Relaxed structures from a DFT study of In on P's site at the In core of the 30° Shockley partial in InP (F-43m)

They can include metastable forms and reference structures, such as a clean host or a free molecule. Learned potentials proposed many of the starting structures, and made any amorphous part.

The defect in the dipole's cell (In289P287, charge +3, net moment 1 μB), relaxed in r2SCAN:
576
Lattice="22.3452 -20.4671 0.9988 21.172 20.4671 -0.9253 0 0 16.707" pbc="T T T"
P 13.006 9.777 -0.402
In 15.431 10.624 -0.292
In 29.905 10.656 -0.324
P 15.459 13.196 -0.291
P 17.898 6.387 -0.223
P 25.143 6.38 -0.169
In 20.312 7.23 -0.181
In 27.537 7.244 -0.219
P 20.284 9.785 -0.215
P 27.511 9.791 -0.242
In 22.696 10.632 -0.202
P 22.697 13.188 -0.182
In 25.103 14.04 -0.206
In 17.883 14.054 -0.211
P 22.811 2.969 -0.08
In 17.971 3.836 -0.142
In 25.204 3.829 -0.09
P 17.937 16.624 -0.148
P 25.127 16.593 -0.135
In 20.374 17.477 -0.101
In 15.864 0.444 0.044
P 13.525 -0.475 0.142
P 20.549 -0.427 0.061
P 27.77 -0.448 0.105
In 22.95 0.419 0.065
In 30.111 0.487 0.081
P 18.3 -3.821 0.21
P 25.577 -3.84 0.222
In 20.707 -2.978 0.182
In 13.55 -3.027 0.292
In 27.992 -3.004 0.271
P 30.52 -7.242 0.402
P 32.962 -3.766 0.4
In 11.175 -6.553 0.482
In 32.939 -6.369 0.492
P 11.227 -4.042 0.49
P 8.738 -7.274 0.622
In 6.345 -3.004 0.728
In 35.412 -3.003 0.747
P 6.388 -0.442 0.862
P 42.888 -0.426 1.045
In 4.056 0.47 0.97
P 35.688 -0.427 1.134
In 40.486 0.439 1.07
P 4.407 3.003 1.228
In 6.861 3.83 1.296
P 6.92 6.386 1.418
In 35.972 3.997 1.504
P 9.974 -0.633 1.625
P 35.972 6.515 1.557
In 9.359 7.192 1.619
In 33.537 0.687 1.663
P 11.894 2.92 1.718
In 11.793 10.647 1.667
P 33.563 3.175 1.759
P 14.246 6.378 1.768
In 31.128 7.336 1.777
P 16.653 9.787 1.806
P 31.129 9.866 1.763
In 14.305 3.821 1.85
P 21.527 6.379 1.916
P 28.755 6.419 1.875
In 16.669 7.225 1.851
In 23.932 7.23 1.918
P 23.904 9.783 1.886
In 19.071 10.636 1.866
In 26.307 10.637 1.853
P 19.087 13.199 1.878
P 26.304 13.189 1.87
In 21.504 14.049 1.91
P 19.19 2.975 1.968
P 26.412 2.973 2.013
In 21.597 3.826 1.998
In 28.776 3.875 1.951
P 21.558 16.609 1.98
In 23.973 17.474 1.973
In 12.244 0.411 2.144
In 21.945 -16.61 2.221
P 16.957 -0.422 2.195
P 24.178 -0.44 2.164
P 31.381 -0.426 2.195
In 19.358 0.429 2.155
In 26.561 0.425 2.175
P 19.526 -17.476 2.261
P 22.006 -14.053 2.32
In 24.426 -13.205 2.332
In 21.998 -6.384 2.345
P 21.933 -3.83 2.276
In 17.106 -2.973 2.303
In 24.343 -2.993 2.295
In 17.224 -13.149 2.384
P 17.206 -10.607 2.419
P 24.446 -10.646 2.37
In 19.62 -9.771 2.37
In 26.868 -9.809 2.421
P 19.586 -7.221 2.358
P 26.859 -7.244 2.395
In 14.754 -6.388 2.445
P 14.711 -3.836 2.407
P 29.245 -3.835 2.387
In 31.668 -2.999 2.448
In 29.28 -6.409 2.474
In 9.961 -3.096 2.472
P 31.724 -10.696 2.566
In 12.375 -9.792 2.568
P 12.357 -7.25 2.607
P 34.159 -7.236 2.604
In 7.532 -6.431 2.718
In 36.593 -6.418 2.787
P 7.558 -3.882 2.767
P 36.645 -3.841 2.84
In 7.823 0.432 2.79
In 39.092 -3.005 2.954
P 2.95 -0.433 3.068
In 0.56 0.441 3.1
P 39.291 -0.439 3.166
In 36.947 0.503 3.217
P 8.136 2.929 3.369
P 37.108 3.036 3.551
In 10.594 3.719 3.744
P 10.584 6.303 3.729
In 34.774 7.311 3.673
P 32.363 6.488 3.836
In 13.001 7.2 3.837
P 13.005 9.777 3.773
In 32.324 3.965 3.875
P 17.891 6.37 3.949
P 27.521 9.806 3.939
In 15.43 10.624 3.883
In 29.919 10.677 3.863
P 15.457 13.195 3.882
P 15.53 2.969 3.976
P 29.994 3.009 4.043
In 17.955 3.814 4.037
P 25.149 6.387 4.011
In 20.305 7.225 3.994
In 27.541 7.258 3.967
P 20.285 9.784 3.955
In 22.697 10.638 3.972
P 22.712 13.197 3.988
In 17.883 14.037 3.968
In 25.121 14.058 3.967
P 17.944 16.602 4.038
P 25.186 16.618 4.034
P 22.818 2.973 4.099
In 25.208 3.836 4.096
In 20.371 17.463 4.078
P 20.595 -0.432 4.235
In 15.665 0.426 4.243
In 22.985 0.425 4.246
P 23.127 -17.472 4.305
In 25.553 -16.611 4.32
P 27.789 -0.452 4.277
In 30.137 0.476 4.265
In 18.357 -16.587 4.362
P 25.625 -14.055 4.424
In 20.812 -13.187 4.415
P 23.212 -7.234 4.44
In 18.38 -6.382 4.45
P 18.322 -3.831 4.385
P 25.574 -3.841 4.4
In 20.722 -2.983 4.359
P 13.224 -0.432 4.369
P 18.396 -14.036 4.458
In 28.053 -13.217 4.497
P 28.085 -10.653 4.52
P 20.816 -10.632 4.456
In 16.005 -9.777 4.521
In 23.234 -9.791 4.455
P 15.975 -7.232 4.516
In 25.63 -6.402 4.473
In 13.476 -2.98 4.474
In 27.991 -3.01 4.456
P 13.598 -10.627 4.626
In 30.513 -9.821 4.635
P 30.522 -7.241 4.581
P 32.967 -3.774 4.581
In 32.943 -6.373 4.672
In 11.111 -6.344 4.67
P 11.056 -3.758 4.684
P 8.73 -7.244 4.804
In 6.431 -2.995 4.893
In 35.422 -3.018 4.933
P 6.731 -0.437 4.98
In 4.289 0.43 5.101
P 42.868 -0.441 5.235
P 35.68 -0.439 5.255
In 40.494 0.445 5.275
P 4.443 2.983 5.39
In 6.885 3.813 5.452
P 6.931 6.375 5.58
In 35.992 3.954 5.677
P 35.979 6.482 5.742
In 9.363 7.192 5.787
In 11.794 10.646 5.843
In 33.553 0.675 5.899
P 11.842 2.884 5.924
P 14.231 6.351 5.946
In 31.147 7.284 5.949
P 31.134 9.826 5.931
P 33.576 3.159 5.951
In 14.274 3.787 6.037
In 16.659 7.2 6.022
P 16.655 9.76 5.969
In 19.071 10.62 6.04
In 26.298 10.636 6.029
P 19.096 13.182 6.049
P 19.191 2.976 6.142
In 28.792 3.862 6.139
P 21.523 6.381 6.092
P 28.759 6.406 6.051
In 23.927 7.232 6.093
P 23.896 9.785 6.063
P 26.292 13.186 6.053
In 21.511 14.041 6.081
P 21.574 16.601 6.147
In 23.986 17.478 6.131
P 26.422 2.968 6.19
In 21.596 3.828 6.172
P 16.973 -0.433 6.292
In 19.365 0.428 6.291
P 19.517 -17.472 6.438
In 21.935 -16.603 6.398
P 24.195 -0.438 6.35
P 31.391 -0.443 6.373
In 26.588 0.42 6.363
P 22.001 -14.049 6.497
In 24.419 -13.196 6.509
P 24.443 -10.64 6.546
P 19.584 -7.225 6.542
In 21.996 -6.386 6.525
P 14.71 -3.849 6.534
P 21.932 -3.831 6.46
In 17.103 -2.982 6.46
In 24.341 -2.992 6.474
In 17.222 -13.16 6.563
P 17.205 -10.615 6.605
In 19.618 -9.776 6.551
In 26.866 -9.807 6.6
P 26.859 -7.243 6.573
In 14.757 -6.399 6.603
P 29.249 -3.838 6.568
In 31.679 -3.013 6.637
In 12.105 0.402 6.564
P 31.726 -10.697 6.74
In 12.369 -9.802 6.707
P 12.357 -7.261 6.698
In 29.281 -6.41 6.653
P 34.16 -7.238 6.784
In 7.519 -6.436 6.907
In 9.923 -3.094 6.912
In 36.594 -6.423 6.963
P 7.522 -3.893 6.989
P 36.651 -3.847 7.022
In 39.097 -3.011 7.131
P 3.011 -0.428 7.156
In 0.627 0.444 7.211
In 7.675 0.445 7.218
P 39.288 -0.444 7.35
In 36.931 0.493 7.367
P 8.088 2.962 7.57
P 9.929 -0.623 7.736
P 37.11 3.022 7.742
In 34.768 7.315 7.85
In 10.559 3.733 7.94
P 10.572 6.311 7.907
P 13.005 9.767 7.946
P 32.372 6.448 8.021
In 12.995 7.194 8.012
In 15.439 10.589 8.047
In 29.902 10.654 8.019
P 15.481 13.15 8.027
P 15.557 2.974 8.149
In 32.359 3.906 8.104
P 17.894 6.386 8.129
In 27.533 7.242 8.139
P 20.28 9.786 8.139
P 27.508 9.79 8.111
In 17.897 14.024 8.138
In 25.099 14.042 8.149
P 30.008 2.995 8.225
In 17.968 3.835 8.211
P 25.139 6.379 8.184
In 20.309 7.23 8.173
In 22.691 10.634 8.153
P 22.693 13.19 8.174
P 17.971 16.589 8.2
P 25.123 16.596 8.22
In 20.398 17.462 8.249
P 22.811 2.969 8.274
In 25.205 3.828 8.268
P 20.551 -0.428 8.413
In 15.861 0.443 8.398
In 22.953 0.418 8.414
P 23.141 -17.471 8.468
In 18.353 -16.593 8.545
In 25.568 -16.612 8.478
In 20.705 -2.979 8.535
P 13.523 -0.476 8.495
P 27.833 -0.444 8.456
In 30.209 0.465 8.477
P 25.631 -14.057 8.589
P 18.398 -14.043 8.637
In 20.812 -13.191 8.595
P 20.818 -10.637 8.633
In 23.234 -9.794 8.634
P 23.213 -7.237 8.617
In 18.366 -6.378 8.628
In 25.629 -6.401 8.649
P 18.299 -3.824 8.563
P 25.574 -3.841 8.574
In 13.548 -3.028 8.645
In 27.986 -3.002 8.629
In 28.061 -13.23 8.664
P 28.087 -10.663 8.693
In 15.989 -9.774 8.699
P 15.956 -7.224 8.697
P 13.575 -10.608 8.801
In 30.514 -9.826 8.811
P 30.524 -7.246 8.758
In 11.171 -6.553 8.836
P 11.224 -4.041 8.844
P 32.979 -3.771 8.767
In 32.944 -6.368 8.851
P 8.734 -7.276 8.971
In 6.341 -3.001 9.083
In 35.442 -2.977 9.107
P 6.386 -0.44 9.216
In 4.053 0.469 9.325
P 35.632 -0.404 9.383
P 42.989 -0.445 9.381
In 40.618 0.437 9.39
P 4.403 3.002 9.581
In 6.858 3.825 9.649
P 6.916 6.38 9.771
In 35.952 3.93 9.87
P 35.981 6.464 9.91
P 9.97 -0.632 9.98
In 9.356 7.182 9.972
In 11.789 10.626 10.017
P 11.892 2.919 10.071
P 14.244 6.376 10.121
In 31.131 7.322 10.088
P 31.128 9.855 10.095
P 33.579 3.069 10.179
In 14.303 3.819 10.204
P 28.758 6.403 10.22
In 16.667 7.22 10.207
P 16.651 9.78 10.162
P 23.9 9.785 10.241
In 19.069 10.631 10.225
In 26.303 10.639 10.205
P 19.086 13.193 10.242
P 26.3 13.191 10.224
P 19.187 2.977 10.322
In 28.797 3.855 10.312
P 21.523 6.38 10.271
In 23.929 7.231 10.271
In 21.502 14.046 10.27
P 21.558 16.606 10.347
In 23.973 17.472 10.333
P 26.422 2.969 10.361
In 21.594 3.827 10.35
P 16.956 -0.422 10.547
P 24.185 -0.442 10.508
In 12.242 0.409 10.497
In 19.357 0.43 10.506
In 26.573 0.419 10.506
P 19.537 -17.479 10.609
In 21.952 -16.61 10.571
P 21.931 -3.833 10.628
In 24.34 -2.995 10.647
P 31.429 -0.435 10.577
P 22.008 -14.055 10.672
In 17.22 -13.166 10.737
In 24.427 -13.208 10.684
P 24.442 -10.65 10.722
In 19.616 -9.779 10.723
P 26.85 -7.252 10.747
P 19.584 -7.227 10.711
In 21.996 -6.387 10.697
P 29.23 -3.85 10.738
In 17.105 -2.973 10.656
P 17.204 -10.621 10.773
In 26.863 -9.815 10.772
In 14.753 -6.389 10.797
In 29.27 -6.419 10.823
P 14.71 -3.837 10.76
In 9.958 -3.095 10.825
In 31.646 -2.999 10.797
P 31.718 -10.709 10.92
In 12.371 -9.792 10.919
In 33.743 0.596 10.851
P 34.155 -7.263 10.956
P 12.355 -7.25 10.959
In 36.61 -6.508 11.103
In 7.528 -6.429 11.068
P 36.696 -3.957 11.12
P 7.555 -3.88 11.121
In 7.817 0.43 11.148
In 39.117 -3.053 11.296
In 37.204 0.452 11.251
P 2.958 -0.436 11.431
P 39.487 -0.498 11.473
In 0.572 0.439 11.475
P 8.133 2.927 11.724
P 37.141 2.97 11.896
In 34.776 7.309 12.008
In 10.592 3.715 12.099
P 10.582 6.299 12.084
P 13.004 9.77 12.129
In 32.333 4.041 12.188
P 32.345 6.552 12.175
In 13 7.195 12.192
In 15.43 10.613 12.244
In 29.918 10.677 12.197
P 15.454 13.182 12.241
P 15.529 2.97 12.33
P 17.888 6.374 12.309
In 27.544 7.255 12.308
P 20.283 9.785 12.316
P 27.522 9.804 12.285
In 22.695 10.638 12.33
P 22.71 13.198 12.349
In 17.877 14.034 12.331
In 25.119 14.058 12.325
P 22.818 2.973 12.448
P 30.022 2.993 12.393
In 17.954 3.817 12.393
In 25.21 3.833 12.439
P 25.15 6.385 12.359
In 20.304 7.226 12.351
P 17.935 16.601 12.413
P 25.183 16.618 12.395
In 20.361 17.466 12.441
P 27.758 -0.455 12.628
P 20.594 -0.432 12.584
In 15.666 0.427 12.597
In 22.984 0.424 12.588
In 30.116 0.432 12.596
P 23.126 -17.474 12.661
In 18.365 -16.591 12.716
In 25.552 -16.616 12.676
P 18.322 -3.83 12.738
In 20.723 -2.983 12.712
P 13.225 -0.43 12.722
P 25.621 -14.061 12.778
P 18.402 -14.039 12.811
In 20.817 -13.189 12.769
P 20.816 -10.635 12.809
In 23.233 -9.793 12.808
P 23.208 -7.237 12.793
In 18.381 -6.381 12.802
In 25.626 -6.405 12.826
P 25.568 -3.845 12.753
In 13.476 -2.978 12.826
In 27.983 -3.01 12.805
In 28.047 -13.228 12.851
P 28.073 -10.667 12.873
In 16.006 -9.775 12.871
P 30.492 -7.273 12.932
P 15.977 -7.23 12.868
P 32.913 -3.848 12.916
P 13.603 -10.627 12.971
In 30.5 -9.846 12.989
In 32.91 -6.428 13.021
In 11.11 -6.341 13.02
P 11.056 -3.755 13.036
P 8.73 -7.244 13.149
In 35.4 -3.211 13.154
In 6.429 -2.997 13.251
P 6.725 -0.438 13.341
In 35.65 -0.474 13.366
In 4.28 0.427 13.471
P 42.86 -0.439 13.606
In 40.482 0.451 13.669
P 4.441 2.98 13.749
In 6.883 3.81 13.809
P 6.928 6.372 13.935
In 35.985 3.95 14.016
In 33.409 0.871 14.06
P 35.987 6.486 14.076
In 9.362 7.187 14.143
In 11.792 10.639 14.199
P 11.843 2.885 14.279
P 33.526 3.328 14.321
P 14.232 6.354 14.303
In 31.127 7.329 14.285
P 16.649 9.773 14.341
P 31.128 9.862 14.278
In 14.276 3.79 14.393
P 21.527 6.38 14.445
P 28.756 6.41 14.396
In 16.657 7.21 14.383
In 23.932 7.229 14.444
P 23.901 9.782 14.416
In 19.069 10.627 14.401
In 26.304 10.633 14.38
P 19.088 13.19 14.416
P 26.296 13.183 14.405
In 21.506 14.046 14.44
P 19.193 2.977 14.495
P 26.42 2.974 14.538
In 21.599 3.827 14.524
In 28.793 3.862 14.459
P 21.564 16.607 14.512
In 23.979 17.479 14.491
P 16.975 -0.43 14.644
In 19.369 0.429 14.643
P 24.174 -0.441 14.701
In 26.558 0.426 14.702
P 19.522 -17.465 14.799
In 21.941 -16.604 14.758
P 21.931 -3.832 14.814
In 17.105 -2.98 14.812
In 24.34 -2.994 14.828
P 31.362 -0.403 14.752
P 22.004 -14.049 14.853
In 17.226 -13.151 14.91
In 24.421 -13.196 14.864
P 24.443 -10.639 14.9
In 19.621 -9.773 14.903
P 19.585 -7.222 14.895
P 26.858 -7.241 14.926
In 21.997 -6.386 14.879
P 14.712 -3.845 14.886
P 29.257 -3.827 14.915
In 12.107 0.403 14.917
P 17.208 -10.608 14.956
In 26.866 -9.805 14.954
P 12.359 -7.255 15.047
In 14.759 -6.394 14.954
In 29.279 -6.402 15.004
In 31.685 -2.971 14.966
P 31.723 -10.703 15.095
In 12.372 -9.795 15.051
P 34.153 -7.246 15.137
In 7.524 -6.443 15.259
In 36.588 -6.426 15.32
P 7.526 -3.899 15.342
In 9.926 -3.094 15.265
P 36.621 -3.843 15.353
In 39.058 -2.976 15.482
P 2.985 -0.426 15.524
In 0.592 0.44 15.597
In 7.678 0.445 15.573
P 39.173 -0.402 15.698
In 36.793 0.616 15.748
P 8.09 2.963 15.925
P 9.932 -0.624 16.089
P 37.118 3.106 16.113
In 34.774 7.334 16.181
In 10.562 3.736 16.295
P 10.575 6.315 16.263
In 32.293 4.044 16.427
P 32.348 6.557 16.38
In 12.997 7.201 16.369
P 15.56 2.976 16.504
P 29.987 3.025 16.576
P 23.138 -17.474 16.83
In 25.565 -16.613 16.836
In 18.372 -16.564 16.903
P 25.63 -14.057 16.945
In 20.819 -13.179 16.949
P 18.404 -14.018 16.989
In 28.06 -13.229 17.018
P 28.087 -10.661 17.047
P 20.823 -10.627 16.987
In 15.993 -9.764 17.049
In 23.238 -9.789 16.988
P 15.959 -7.215 17.049
P 23.216 -7.233 16.971
In 18.369 -6.374 16.981
In 25.631 -6.399 17.003
P 13.578 -10.591 17.148
In 30.513 -9.824 17.164
